* hexagonal ordered Si0.5Ge0.5 (space group P63/mmc): WC density of states within about 0.2 eV of the Fermi energy 0.363 states/eV per atom, Fermi-surface average of vF 11.36 10⁵ m/s, energy difference ΔE with respect to the R-3m phase 279.9 meV per atom
* TaNbW2 (space group F-43m): PW91 density of states within about 0.2 eV of the Fermi energy 0.698 states/eV per atom, Fermi-surface average of vF 6.823 10⁵ m/s
* tetragonal IrTaBa2O6 (space group P4/mmm), (001) in-plane biaxial strain of +1.5%: PBEsol density of states within about 0.2 eV of the Fermi energy 0.310 states/eV per atom, strain energy Es 7.317 meV per atom, average in-plane stress (tensile positive) 5.802 GPa
* SnCdTe2 (space group P-6m2), at 6 GPa: revPBE density of states within about 0.2 eV of the Fermi energy 0.444 states/eV per atom
* cubic AlLa3N (space group Pm-3m), at the lattice parameters of Er3AlN: PBE density of states within about 0.2 eV of the Fermi energy 0.457 states/eV per atom
* tetragonal GaPtCu6 (space group P4/mmm), (110) in-plane biaxial strain of -1%: PBE density of states within about 0.2 eV of the Fermi energy 0.355 states/eV per atom, strain energy Es 1.892 meV per atom, average in-plane stress (tensile positive) -2.196 GPa
* tetragonal Nb2TiCN2 (space group I4mm), shear strain of +2.25% between the [001] and [100] directions: PBE density of states within about 0.2 eV of the Fermi energy 0.413 states/eV per atom, strain energy Es 2.260 meV per atom, stress in shear 3.059 GPa
* orthorhombic C3Si5 (space group Cmm2): LDA density of states within about 0.2 eV of the Fermi energy 0.360 states/eV per atom
* trigonal InNaB2C2 (space group P-3m1): LAK density of states within about 0.2 eV of the Fermi energy 0.178 states/eV per atom
* NbRu3Al2 (space group P-3m1): PBE+SOC density of states within about 0.2 eV of the Fermi energy 0.459 states/eV per atom
* orthorhombic PdMgF4 (space group Cmmm): PBE density of states within about 0.2 eV of the Fermi energy 0.889 states/eV per atom
* RhCu (space group P-6m2), -2% biaxial strain in the (0001) plane: PBEsol (remark: doubtful) density of states within about 0.2 eV of the Fermi energy 1.310 states/eV per atom